Simulation summary

1. amorphous InGaZnO₄ generated with a cooling rate of 3 K/ps, O atom (neighbours Ga at 1.83 Å (which has 4 O), Zn at 2.01 Å (4 O), Zn at 2.05 Å (5 O), Zn at 2.30 Å (5 O)), defect-free, quenched sample 8, 1 eV broadening, energy scale calibrated to ZnO's measured peak: r²SCAN with a full core hole (remark: not checked against measurements; a learned potential made the glass) O K-edge XANES peak height (absolute cross section, peak 1 of 4) 1.17 Mb, O K-edge XANES peak height (absolute cross section, 2nd of 4 peaks) 0.93 Mb, peak absorption cross section σ_peak at the oxygen K edge (3rd peak out of 4) 0.65 Mb, oxygen K-edge X-ray absorption cross section at peak 4 of 4 0.61 Mb
2. amorphous In-Ga-Zn oxide (In:Ga:Zn = 5:1:6), O atom (neighbours Zn at 1.90 Å (which has 3 O), Zn at 1.95 Å (4 O), Zn at 1.98 Å (4 O), Zn at 2.09 Å (4 O); 2.61 Å from the defect) at an O vacancy (charge +2; the missing O was bonded to 2 In and 2 Zn; nearest metals Zn at 2.1 Å, In at 2.2 Å, In at 2.6 Å, Zn at 2.8 Å and Zn at 3.1 Å), 1 eV broadening, energy scale calibrated to ZnO's measured peak: r²SCAN with a full core hole (remark: not checked against measurements; a learned potential made the glass) O K-edge XANES peak height (absolute cross section, peak 1 of 2) 1.14 Mb, O K-edge XANES peak height (absolute cross section, 2nd of 2 peaks) 0.74 Mb
3. amorphous In-Ga oxide (In:Ga = 1:2), O atom (neighbours Ga at 1.81 Å (which has 4 O), Ga at 1.85 Å (4 O), Ga at 1.91 Å (4 O)), defect-free, quenched sample 7, 1 eV broadening, energy scale calibrated to ZnO's measured peak: r²SCAN with half a core hole (remark: not checked against measurements; a learned potential made the glass) O K-edge XANES peak height (absolute cross section, peak 1 of 2) 0.81 Mb, O K-edge XANES peak height (absolute cross section, 2nd of 2 peaks) 1.64 Mb
4. amorphous Ga-Zn oxide (Ga:Zn = 2:1), O atom (neighbours Ga at 1.85 Å (which has 4 O), Ga at 1.86 Å (4 O), Ga at 1.93 Å (3 O); 3.13 Å from the defect) at an O vacancy (charge 0; the missing O was bonded to 3 Ga; nearest metals Ga at 1.4 Å, Ga at 1.6 Å, Ga at 2.3 Å, Ga at 3.4 Å and Zn at 3.4 Å), 1 eV broadening, energy scale calibrated to ZnO's measured peak: r²SCAN with a full core hole (remark: not checked against measurements; a learned potential made the glass) O K-edge XANES peak height (absolute cross section, peak 1 of 3) 1.23 Mb, O K-edge XANES peak height (absolute cross section, 2nd of 3 peaks) 1.06 Mb, peak absorption cross section σ_peak at the oxygen K edge (3rd peak out of 3) 0.41 Mb
5. amorphous In-Ga-Zn oxide (In:Ga:Zn = 1:1:2), O atom (of a hydroxyl; neighbours Zn at 2.05 Å (which has 5 O), Zn at 2.06 Å (4 O), In at 2.37 Å (5 O); H at 0.966 Å; 0.97 Å from the defect) at interstitial H (charge +1; as a hydroxyl; nearest metals Zn at 2.5 Å, Zn at 2.6 Å, In at 2.8 Å, Zn at 2.8 Å and Zn at 2.9 Å), 1 eV broadening, energy scale calibrated to ZnO's measured peak: r²SCAN with half a core hole (remark: not checked against measurements; a learned potential made the glass) O K-edge XANES peak height (absolute cross section, peak 1 of 3) 0.89 Mb, O K-edge XANES peak height (absolute cross section, 2nd of 3 peaks) 1.25 Mb, peak absorption cross section σ_peak at the oxygen K edge (3rd peak out of 3) 0.46 Mb
6. amorphous 1:3:2 indium-gallium-zinc oxide, O atom (neighbours Ga at 1.90 Å (which has 4 O), Zn at 2.10 Å (4 O), In at 2.22 Å (5 O), In at 2.26 Å (6 O); 2.76 Å from the defect) at an O vacancy (charge +2; the missing O was bonded to 2 In, 1 Ga and 1 Zn; nearest metals Zn at 2.2 Å, In at 2.3 Å, In at 2.3 Å, Ga at 2.9 Å and Ga at 3.2 Å), 1 eV broadening, energy scale calibrated to ZnO's measured peak: LAK with a full core hole on r²SCAN geometries (remark: not checked against measurements; a learned potential made the glass) O K-edge XANES peak height (absolute cross section, peak 1 of 3) 1.02 Mb, O K-edge XANES peak height (absolute cross section, 2nd of 3 peaks) 0.88 Mb, peak absorption cross section σ_peak at the oxygen K edge (3rd peak out of 3) 0.46 Mb
7. amorphous In-Zn oxide (In:Zn = 2:1), O atom (neighbours Zn at 1.93 Å (which has 4 O), Zn at 2.07 Å (3 O), In at 2.16 Å (6 O), In at 2.41 Å (6 O); 3.54 Å from the defect) at an O vacancy (charge 0; the missing O was bonded to 1 In and 2 Zn; nearest metals Zn at 1.7 Å, In at 1.8 Å, Zn at 2.4 Å, In at 3.5 Å and In at 3.5 Å), 1 eV broadening, energy scale calibrated to ZnO's measured peak: r²SCAN with a full core hole (remark: not checked against measurements; a learned potential made the glass; includes a lasting rearrangement of the glass) O K-edge XANES peak height (absolute cross section, peak 1 of 4) 1.20 Mb, O K-edge XANES peak height (absolute cross section, 2nd of 4 peaks) 0.54 Mb, peak absorption cross section σ_peak at the oxygen K edge (3rd peak out of 4) 0.54 Mb, oxygen K-edge X-ray absorption cross section at peak 4 of 4 0.49 Mb
8. non-crystalline In-Zn oxide of metal composition In:Zn = 1:2, O atom (neighbours Zn at 1.93 Å (which has 4 O), Zn at 2.01 Å (5 O), Zn at 2.10 Å (4 O), In at 2.14 Å (5 O); 2.03 Å from the defect) at an O vacancy (charge +2; the missing O was bonded to 2 In and 2 Zn; nearest metals In at 2.4 Å, In at 2.4 Å, Zn at 2.5 Å, Zn at 2.5 Å and Zn at 2.8 Å), 1 eV broadening, energy scale calibrated to ZnO's measured peak: LAK with a full core hole on r²SCAN geometries (remark: not checked against measurements; a learned potential made the glass; includes a lasting rearrangement of the glass) O K-edge XANES peak height (absolute cross section, peak 1 of 2) 1.06 Mb, O K-edge XANES peak height (absolute cross section, 2nd of 2 peaks) 0.95 Mb
9. amorphous 2:2:1 indium-gallium-zinc oxide, mean spectrum of 8 random O atoms, defect-free, quenched sample 5, 1 eV broadening, energy scale calibrated to ZnO's measured peak: LAK with a full core hole on r²SCAN geometries (remark: not checked against measurements; a learned potential made the glass) cross-section at the top of the only O K-edge NEXAFS peak 0.98 Mb
10. am-Ga₂O₃, O atom (neighbours Ga at 1.89 Å (which has 4 O), Ga at 1.93 Å (4 O), Ga at 1.98 Å (4 O); 2.02 Å from the defect) at an O vacancy (charge +2; the missing O was bonded to 3 Ga; nearest metals Ga at 2.3 Å, Ga at 2.3 Å, Ga at 2.5 Å, Ga at 3.1 Å and Ga at 3.1 Å), 1 eV broadening, energy scale calibrated to ZnO's measured peak: LAK with a full core hole on r²SCAN geometries (remark: not checked against measurements; a learned potential made the glass) O K-edge XANES peak height (absolute cross section, peak 1 of 3) 1.40 Mb, O K-edge XANES peak height (absolute cross section, 2nd of 3 peaks) 0.97 Mb, peak absorption cross section σ_peak at the oxygen K edge (3rd peak out of 3) 0.39 Mb
11. amorphous In-Zn oxide (In:Zn = 5:1), O atom (neighbours Zn at 2.02 Å (which has 4 O), In at 2.09 Å (6 O), In at 2.21 Å (6 O), In at 2.29 Å (6 O)), defect-free, quenched sample 6, 1 eV broadening, energy scale calibrated to ZnO's measured peak: r²SCAN with a full core hole (remark: not checked against measurements; a learned potential made the glass) O K-edge XANES peak height (absolute cross section, peak 1 of 2) 1.09 Mb, O K-edge XANES peak height (absolute cross section, 2nd of 2 peaks) 0.96 Mb
12. amorphous 3:1:1 indium-gallium-zinc oxide, O atom (neighbours Ga at 1.90 Å (which has 5 O), In at 2.01 Å (4 O), In at 2.03 Å (5 O); 2.67 Å from the defect) at an O vacancy (charge 0; the missing O was bonded to 4 In; nearest metals In at 1.9 Å, In at 2.3 Å, In at 2.6 Å, In at 2.6 Å and In at 2.8 Å), 1 eV broadening, energy scale calibrated to ZnO's measured peak: r²SCAN with a full core hole (remark: not checked against measurements; a learned potential made the glass; it may ionize in a larger cell) O K-edge XANES peak height (absolute cross section, peak 1 of 5) 0.60 Mb, O K-edge XANES peak height (absolute cross section, 2nd of 5 peaks) 0.62 Mb, peak absorption cross section σ_peak at the oxygen K edge (3rd peak out of 5) 0.69 Mb, oxygen K-edge X-ray absorption cross section at peak 4 of 5 0.88 Mb, oxygen K-edge X-ray absorption cross section at peak 5 of 5 0.39 Mb